First-principles data

| Compound | Space group | Method | Density of states N(E) averaged over approximately EF ± 0.2 eV [states/eV per atom] | Direction-averaged Drude plasma frequency [eV] | Drude plasma frequency for light polarized in the basal plane [eV] | Unscreened plasma frequency along c [eV] | ρ × λ (directional average) [10⁻¹⁶ Ω m²] | Basal-plane resistivity scaling figure of merit (ρ0λ) [10⁻¹⁶ Ω m²] |
|---|---|---|---|---|---|---|---|---|
| TaVSi | P3m1 | DFT-PBEsol | 0.608 | 4.397 | 4.569 | 4.031 | 12.94 | 11.71 |